DFT results

According to DFT (PBEsol), diffusion of the Ir vacancy along the Σ5 (310)[001] symmetric tilt grain boundary in CsCl-type IrAl (remark: not checked against measurements) has a migration barrier in the easiest direction minus the bulk's, plus the segregation energy of -1.19 eV.